Simulation summary

r²SCAN gives GeNi2Pt2Si (P4mm, no. 99) a lattice parameter a of 3.593 angstrom and a lattice constant c of 6.093 angstrom.